First-principles data

r²SCAN run on La5Ni2Al in No. 140 finished: electronic density of states at the Fermi level N(E_F) = 0.81 per eV per atom